- K4NbSb3O12 in R-3m, compare: mixture: LDA against the same mixture energy in LDA above the mixture of its competing phases 21 meV per atom